DFT results

La2RuOs3 (R-3m)
functional: revTPSS
calculated density: 14.03 g/cc
DOS(EF): 1.20 per eV per atom

Hg3TeO6 (R-3), temperature: 300
functional: Boltzmann equation in PET-MAD, on a structure that the potential relaxed and DFT didn't
relative coherence contribution to the lattice thermal conductivity at 300 K (BTE, machine-learned potential): 4.67 %
fractional four-phonon scattering rate Γ4/Γ_tot of heat-carrying phonons at 300 K from the Boltzmann transport equation (BTE) using an ML interatomic potential: 18.6 %
phonon mean-free-path at a normalised accumulated thermal conductivity of 0.5 at 300 K (Peierls–Boltzmann equation, ML interatomic potential): 15.2 nm
a-axis lattice thermal conductivity at 300 K (BTE, machine-learned potential): 4.80 W/m-K
bb component of the lattice thermal conductivity tensor at 300 K (BTE with MLIP force constants): 4.80 W/m-K
κph ∥ c (300 K, BTE, ML potential): 3.69 W/m-K

BeSiN2 (P-4m2)
functional: DFT-HSE06
formation energy with respect to competing phases: 10 meV per atom

ScAuSi (F-43m)
functional: r2SCAN with the gap of HSE06, with independent particles
thin-film extinction coefficient (k) at λ = 365 nm: 3.04
film n at 365 nm: 3.38

Li2NiFeO4 (P2/m)
functional: r2SCAN+U
ΔEf: -1.7 eV atom⁻¹

ScSbO3 (R-3), carriers: holes
functional: DFT-HSE06
HSE06 hole effective mass along the lightest direction: 0.88 m₀
mh* in the heaviest direction (HSE06): 1.09 m₀
assured hole DOS mass mdh calculated with the HSE06 hybrid functional: 0.97 m₀
valence band complexity factor Nv*K* from HSE06: 0.9
assured valence-band Fermi surface complexity factor Nv*K* from HSE06: 0.9
minimum same-k energy spacing between the topmost valence band and the next near the valence band maximum in HSE06: 1.40 eV

CuCmO2 (P63/mmc)
functional: r2SCAN+U
shear modulus: 28 GPa
Young's modulus of elasticity: 77 GPa

Mg2Zr2N3 (R-3m)
functional: r2SCAN+rVV10
mean atomic volume: 13 A^3/atom

Sr8Be2GeSi5B4O28 (P-4)
functional: DFT-r2SCAN
shear modulus: 70 GPa
Young's modulus of elasticity: 178 GPa

Ni3CuGe6 (I4/mmm)
functional: r2SCAN, at 300 K with vibrations
r2SCAN volume at 300 K including vibrational effects: 14.93 A^3/atom

CaAg2(O2)Br2 (C2/m)
functional: r2SCAN+rVV10
shear modulus: 18 GPa
Young's modulus of elasticity: 48 GPa

Al3SiBC2 (R3m)
functional: HSEsol
theoretical lowest direct bandgap: 2.00 eV
calculated density: 3.00 g/cc
formation energy with respect to competing phases: 139 meV per atom

Mn2Fe3Al3 (Cmmm)
functional: DFT-r2SCAN
mean atomic volume: 13 A^3/atom

B2PN (I-42d)
functional: DFT-r2SCAN
net spin moment: 0.0 Bohr magnetons per atom

NaBiSiS4 (P4/nnc)
functional: DFT-r2SCAN
ion-clamped dielectric constant: 5.31
frequency of the softest optical mode at the Brillouin-zone center: 7 cm-1
highest zone-centre phonon wavenumber with the longitudinal-optical (LO) correction: 538 cm-1
ω_min of the polar optical modes: 7 cm-1

RbBiO3 (Pm-3m), (210) surface plane
functional: DFT-r2SCAN
E_vac − EF: 5.6 eV